First-principles data

TaNiB in P-62m, (20-21) surface, spin-restricted | r²SCAN | surface energy 3.10 J/m²
Pb5Ti6SnO18 in C2/m | HSE | calculated band gap 2.81 eV